DFT results

| Formula | Space group | Case | Theory | Result | experiment |
|---|---|---|---|---|---|
| Si6C5Ge | Pmm2 | neutral C-on-Si antisite (site 2 of 4), 48-atom cell, from the pure elements | PBEsol | defect formation energy 2.26 eV | - |
| SnO2 | No. 154 | (0001) slab, film thickness 10.6 Å | LDA | ionization energy 7.79 eV | SnO2 (P42/mnm): ionisation energy 7.9 eV (valence band maximum relative to vacuum) |
| In2AlP2As | No. 156 | (11-20) slab, film thickness 4.1 Å | HSEsol | ionization energy 5.96 eV | - |
| Rb4HCl3 | No. 123 | - | PBE | average electron effective mass 0.51 mₑ | - |